HfFePtAl (F4̄3m), substitutional In on the Al site (In_Al), substitution level 1/8 by PBEsol -> energy of substitution 1.05 eV
Pb₇S₃Se₄ (C2/m), substitutional P on the S site (P_S) (site 1 of 2), substitution level 1/9 by r²SCAN (remark: doubtful) -> energy of substitution 2.04 eV
ordered Mg₀.₅Zn₁.₅Ga (Immm), substitutional In on the Mg site (In_Mg), substitution level 1/6 by PBEsol -> energy of substitution 0.90 eV
BaInVF₆ (P3m1), neutral Cu at an interstitial site (Cuᵢ), calculated in a cell of 27 atoms by HSE06 -> calculated energy of the lowest unoccupied state relative to the highest occupied state 0.066 eV, cell spin magnetic moment 7 Bohr magnetons, maximum local spin moment 1.925 Bohr magnetons